First-principles data

Sm8Si4O14Te5Se [I41/amd, #141]; PBEsol; PBEsol energy gap between non-f states at the valency found in the Hubbard-I limit: 1.8 eV